First-principles data

monoclinic hafnia (space group No. 14), molybdenum substituting for hafnium, total spin moment of 2 μB in the 0 charge state and 3 μB in the -1 charge state by DD-r2SCAN (remark: such values missed their lab check) → emission width at 0 K (electron capture at charge 0) 0.60 eV
4H-silicon carbide, native carbon interstitial, net spin moment: 2 μB for charge 0, 1 μB for charge -1, metastable defect configuration for charge 0 by DFT-r2SCAN (remark: such values missed their lab check) → emission width at 0 K (hole capture at charge -1) 0.46 eV